Calculated properties

ordered HgS0.2Se0.8 (space group R3m) was studied in PBEsol (remark: doubtful), where its lattice contribution to the c-axis thermal conductivity at room temperature equals 0.790 W/(m·K).